HSE06 (relaxed in HSE06) run on F on O's site in amorphous In-Ga-Zn oxide (In:Ga:Zn = 2:1:1), mean over sites (remark: a learned potential made the glass; not checked against measurements; a lower hop is often missed; one hop doesn't show how mobile it is) finished: minimum F jump barrier, charge state +1 = 1.86 eV
DD-PBE0 run on F_O in a-InGaZnO4 (cooling rate 3 K/ps), mean over sites (remark: a learned potential made the glass; not checked against measurements; a lower hop is often missed; one hop doesn't show how mobile it is) finished: minimum F jump barrier, charge state +1 = 1.65 eV
r²SCAN run on interstitial N2 in a-InGaZnO with In:Ga:Zn = 1:1:4, mean over sites beside voids (remark: a learned potential made the glass; not checked against measurements; a lower hop is often missed; one hop doesn't show how mobile it is) finished: lowest single-hop diffusion barrier for N2 (q = 0) = 1.78 eV
DD-PBE0 run on a-In-Sn-O (In:Sn = 5:1) containing an H_i defect, mean over sites (remark: a learned potential made the glass; not checked against measurements; in r2SCAN it would probably ionise first at most sites; a larger cell would probably lower r2SCAN's barrier at some sites) finished: lowest Em for one H jump from metal to metal, charge -1 = 0.83 eV
HSE06 (relaxed in HSE06) run on F_O in amorphous In-Zn oxide (In:Zn = 1:1), mean over sites (remark: a learned potential made the glass; not checked against measurements; a lower hop is often missed; one hop doesn't show how mobile it is; the sites that gave a value needn't be typical) finished: minimum F jump barrier, charge state +1 = 1.75 eV
HSE06 (relaxed in HSE06) run on O vacancy in amorphous Sn–Zn–O with a cation ratio Sn:Zn of 1:1, mean over sites (remark: a learned potential made the glass; not checked against measurements) finished: Em,min for one vacancy hop, q = +2 = 0.54 eV
DD-PBE0 run on interstitial H in amorphous Ga-Sn-Zn-O with an Ga:Sn:Zn atomic ratio of 1:2:4, mean over sites (remark: a learned potential made the glass; not checked against measurements; a larger cell would probably lower r2SCAN's barrier at some sites) finished: Ea,min of the single hop from H on metal to hydroxyl, q = -1 = 0.95 eV
DD-PBE0 run on a-In-Ga-O (In:Ga = 2:1) containing an O_i defect, mean over sites (remark: a learned potential made the glass; not checked against measurements; it may sooner change its charge at some sites; a lower hop is often missed) finished: lowest single-hop barrier (charge -2, the spare oxide ion moves on) = 0.82 eV
HSE06 run on interstitial O in amorphous In-Ga-Zn-O with an In:Ga:Zn atomic ratio of 3:2:1, mean over 4 sites with 2 In + 1 Ga around the defect's anion (remark: a learned potential made the glass; not checked against measurements; it may sooner change its charge at some sites; a lower hop is often missed) finished: lowest single-hop barrier (charge -2, the spare oxide ion moves on) = 0.72 eV
HSE06 run on a-In-W-O (In:W = 14:1) containing an H_i defect, mean over sites (remark: a learned potential made the glass; not checked against measurements) finished: minimum single-hop proton migration barrier to another O, q = +1 = 0.60 eV
r²SCAN run on Cl_O in amorphous In-Zn oxide (In:Zn = 1:3), mean over sites (remark: a learned potential made the glass; not checked against measurements; a lower hop is often missed; one hop doesn't show how mobile it is) finished: minimum Cl jump barrier, charge state +1 = 1.91 eV
HISS run on interstitial O in amorphous In-Ga-Zn-O with an In:Ga:Zn atomic ratio of 1:3:2, mean over sites (remark: a learned potential made the glass; not checked against measurements; it may sooner change its charge at some sites; a lower hop is often missed) finished: lowest single-hop barrier (charge -2, the spare oxide ion moves on) = 0.99 eV
HSE06 (relaxed in HSE06) run on interstitial N2 in a-InGaZnO with In:Ga:Zn = 3:1:1, mean over sites beside voids (remark: a learned potential made the glass; not checked against measurements; a lower hop is often missed; one hop doesn't show how mobile it is) finished: lowest single-hop diffusion barrier for N2 (q = 0) = 2.26 eV
DD-PBE0 run on interstitial H in amorphous In-Sn-Zn-O with an In:Sn:Zn atomic ratio of 4:1:1, mean over sites (remark: a learned potential made the glass; not checked against measurements; in r2SCAN it would probably ionise first at some sites; a larger cell would probably lower r2SCAN's barrier at some sites) finished: lowest Em for one H jump from metal to metal, charge -1 = 0.76 eV
HISS run on a-In-Al-O (In:Al = 2:1) containing an H_i defect, mean over sites (remark: a learned potential made the glass; not checked against measurements; in r2SCAN it would probably ionise first at some sites) finished: lowest Em for one H jump from metal to metal, charge -1 = 0.92 eV